Calculated properties

crystal; case; theory; remark; C–H bond length [Å]; C–O bond length [Å]; d_C-C [Å]; height above the topmost non-hydrogen atom of the adsorbate-free surface [Å]
a-SiO2 (4.1 OH/nm²); "C atom (in C4H10AlO; bonded to H, O and 2 C) of the adsorbed product of the step O-H* + AlMe2(OiPr) → O-AlMe(OiPr)* + CH4, at a coverage of 0.69/nm²"; r2SCAN+rVV10; "one small patch, and a learned potential made the glass; the surface is metastable, as it has a lower form; the product may have lower forms"; 1.10; 1.46; 1.52; 2.2